{"compound": "W-Pt compound WPt5", "space_group": "Cmmm, no. 65", "system": "(010) slab, 17.6 Å thick layer", "method": "r²SCAN+SOC", "WF [eV]": 5.11}